Within r2SCAN, trirutile MgSb2O6 (species: CO) is found to have an exothermicity of the CO uptake reaction of 1.78 eV per molecule and a first-step gravimetric CO capacity of 7.7 %.